Computed values

CsSe3Sn [P-1, triclinic] was studied in r2SCAN, where its calculated band gap equals 1.51 eV.
The (100) face of CrO7RbV2 [P2/c, monoclinic] was studied in HSE06, as a correction to r²SCAN+rVV10, where its HSE06-calculated ionization energy (IE) equals 4.79 eV and its HSE06 electron affinity of the most stable surface equals 1.73 eV.
The (40-3) surface of NaMnCl4 [C2/c] was studied in r²SCAN+rVV10 (remark: perhaps lowered by a distortion), where its surface formation energy equals 0.21 J m-2.
Within r2SCAN, the (101) face of Nb2Zr [I4/mmm, tetragonal] is found to have a surface formation energy of 1.86 J m-2.
Within r2SCAN, the (1-20) surface of Ba7PdW8O32 [P1] is found to have a surface formation energy of 0.50 J m-2.
Within r²SCAN+rVV10, CeO6Sr2Ta [C2/m, monoclinic] is found to have a rigidity modulus of 53 GPa and a Young modulus of 141 GPa.
Nb5Te [Cmmm, orthorhombic] was studied in r²SCAN+rVV10, where its E_f equals -0.12 eV atom⁻¹.
TmRh6Si4 [P-6m2] was studied in r2SCAN (remark: 4f levels left out), where its calculated band gap equals 0.00 eV.
Within r2SCAN, O9Sr3Te2 [P6_3/mmc, hexagonal] is found to have a magnetization M of 0.00 Bohr magnetons per atom.
Within PBEsol, AuCa7O16 [P1, triclinic] is found to have a rigidity modulus of 42 GPa and a Young modulus of 109 GPa.
Within r2SCAN, HfNSc [P3m1, trigonal] is found to have a bulk modulus B0 of 139 GPa.
Within optB86b-vdW, AsGaSZn [R3m, rhombohedral] is found to have a calculated band gap of 0.61 eV.
Within RPBE, the (100) face of Ca3InO [Pm-3m, cubic] (remark: on the Ca2O side of (100), nearest to Ca and In) is found to have a dissociative chemisorption energy of H2 with fragments on neighbouring sites at the RPBE level of -0.40 eV.
Within r²SCAN+rVV10, Cd2Sn2Sb3N [C2] is found to have a bulk modulus B0 of 55 GPa.
The (001) face of AgCa2Pd2 [Immm, orthorhombic] was studied in r2SCAN, where its DFT-r2SCAN OH adsorption energy equals -1.96 eV, its DFT-r2SCAN OOH adsorption energy equals 1.22 eV and its r2SCAN adsorption energy difference (OH minus OOH) equals -3.179 eV.
Within HSE06, Ca2La2MgO12Ti3 [P1, triclinic] is found to have a calculated min. direct gap of 3.81 eV.
sodium tungstate [Fd-3m, cubic] was studied in G0W0 with spin-orbit coupling, where its calculated band gap equals 7.85 eV.
Within r²SCAN+U, Fe4Li9Na8O16 [P1, triclinic] is found to have an E_f of -1.75 eV atom⁻¹.
Within r2SCAN, the (111) surface of Nb3Al2 [P4/mbm] is found to have a surface formation energy of 2.46 J m-2.
CuGe2O8Sm2 [Cm, monoclinic] was studied in r2SCAN, where its theoretical density equals 6.53 g/cm3 and its decomposition energy (negative if stable) equals -13 meV per atom.
Within r2SCAN, Ca7F48FeNb8 [P-1, triclinic] is found to have a theoretical density of 2.99 g/cm3, a decomposition energy (negative if stable) of 42 meV per atom and a cohesive energy per atom of 5.30 eV atom⁻¹.
Within r2SCAN, Al9Fe3Gd [C2/m, monoclinic] is found to have an E_f of -0.34 eV atom⁻¹.
Within r²SCAN+rVV10, AgSe3Y4 [R-3m, rhombohedral] is found to have a volume per atom of 24.3 Å³ per atom.
Within HSE06, LaScTe3 [Pnma] is found to have a calculated min. direct gap of 0.23 eV, a theoretical density of 6.23 g/cm3 and a decomposition energy (negative if stable) of 36 meV per atom.
The (001) surface of δ′-SrSiO3 [P21/c] was studied in DD-RSH-CAM, as a correction to r²SCAN+rVV10, where its ionization energy (IE) calculated with the DD-RSH-CAM hybrid functional equals 9.00 eV and its DD-RSH-CAM electron affinity equals 0.17 eV.
Within r2SCAN, Bi2GdTh [R-3m, rhombohedral] is found to have a magnetization M of 0.00 Bohr magnetons per atom.
Within the study of a defect (r²SCAN+rVV10, against HSE06's band edges), O_i in ordered AgInTe1.5Se0.5 [C2, monoclinic] is found to have an E_f(defect) at EF = (EV + EC)/2 for the most favorable chemical potentials of 1.70 eV and a formation energy of the interstitial with the Fermi level at midgap, referenced to the pure element of -0.70 eV.
H_i in InRb3Sb2 [Ibam, orthorhombic] was studied in r²SCAN+rVV10, against HSE06's band edges, where its E_f(H_i⁺, EF = E_VBM) equals 0.58 eV.
Within r2SCAN, the (210) face of AlIrSc [Pnma, orthorhombic] is found to have a surface formation energy of 1.56 J m-2.
Within the study of adsorption in BEEF-vdW (on RPBE's structures), the (100) face of As2Ge2Zr5 [Cmce, orthorhombic] is found to have a σ_BEEF-vdW(ΔE_ads(H)) of 0.13 eV.
Within PBEsol, Cd8CoTe32Zn23 [P-42m, tetragonal] is found to have an E_f of -0.36 eV atom⁻¹.
Within r2SCAN, C8La8LiZn7 [Cm, monoclinic] is found to have a volume per atom of 20.6 Å³ per atom.